- amorphous Al₂O₃ layer between (001)-oriented TaN electrodes with an additional 4.8 oxygen atoms per square nanometre, F on O's site (2.1 Å into the amorphous Al2O3 from the electrode's outer plane; nearest its centre are F at 0.0 Å, Al at 1.9 Å and Ta at 2.2 Å) in a stack: PBEsol on r²SCAN geometries (remark: atoms' shifts narrowly missed their lab check; one small model of the interface; the stack has a lower, rebuilt form) initial-state shift in the 2p binding energy of one aluminum atom caused by the defect centered 3.1 Å away 0.13 eV, initial-state shift in the 1s binding energy of one nitrogen atom caused by the defect centered 3.2 Å away 0.02 eV, initial-state shift in the 1s binding energy of one oxygen atom caused by the defect centered 3.2 Å away 0.00 eV
- Al₂O₃/Si(001), O vacancy (charge +2; 3.8 Å into the amorphous Al2O3 from the interface; nearest its centre are Al at 2.0 Å, O at 2.0 Å and O at 2.4 Å) in a stack: PBEsol on HSE06 geometries (remark: atoms' shifts narrowly missed their lab check; one small model of the interface; includes a wider rearrangement of the stack; an unsure alignment) initial-state Al 2p core-level shift (CLS) in binding energy due to the defect for a single atom at 3.1 Å from its centre (higher in value of 2 inequivalent sites there) 0.62 eV, initial-state shift in the 2p binding energy of one aluminum atom caused by the defect centered 3.4 Å away 0.49 eV, initial-state shift in the 1s binding energy of one oxygen atom caused by the defect centered 3.4 Å away 0.00 eV, initial-state shift in the 2p binding energy of one aluminum atom caused by the defect centered 3.7 Å away 0.23 eV, initial-state shift in the 2p binding energy of one aluminum atom caused by the defect centered 3.8 Å away 0.83 eV